DFT results

[optB88-vdW] YAH (YAlO3): formation enthalpy = -3.62 eV/atom; vs measured: YAlO3 (perovskite, Pnma): formation enthalpy -1813.4 kJ/mol (298 K)
[r²SCAN] ZrNbO4 (space group P4/mmm): formation enthalpy = -3.10 eV/atom
[GGA-PBE] TaNb3C2N2 (space group C2/m): formation enthalpy = -0.85 eV/atom
[GGA-PBEsol] CdGeO3 ilmenite (space group R-3): formation enthalpy = -1.53 eV/atom
[TPSS] W2SSeTe2 (space group P3m1) (remark: doubtful: it includes the strain energy of another functional's geometry): formation enthalpy = -0.31 eV/atom
[rSCAN] scandium tantalum oxide ScTaO4 (space group P-4m2): formation enthalpy = -3.35 eV/atom
[vdW-DF2] tin hafnium ruthenium oxide Sn2HfRuO6 (space group C2/m): formation enthalpy = -1.99 eV/atom
[LDA] MoSSe (space group P-6m2) (remark: doubtful: it includes the strain energy of another functional's geometry): formation enthalpy = -0.90 eV/atom